{"formula": "O₁₂Sc₄TiZr₂", "sg": "R-3", "xc": "DFT-PBE", "energy relative to the composition-weighted average of Sc₄Ti₃O₁₂ and Sc₄Zr₃O₁₂ in their R-3 forms [meV/atom]": 21.41}